First-principles data

Compound; System; Method; Average nearest-neighbor distance [Å]; Distance between the top and bottom atomic planes of the slab [Å]; Shortest interatomic contact [Å]
rock-salt scandium antimonide; (001) face, d_slab = 14.7 Å; PBE; 2.898; 12.03; 2.837